Computed values

Crystal, Space group, System, Theory, Energy relative to the unstrained cell [meV/atom], "Mean in-plane stress, positive in tension [GPa]"
SiGe, "Cm, No. 8", "+1.6% biaxial strain in the (001) plane, other dimensions held", GFN1-xTB (tight binding), 6.453, 2.656
SnSiO₄, "Cmmm, No. 65", -0.8% biaxial strain in the (100) plane, rigid-ion Morse (force field), 1.706, -3.423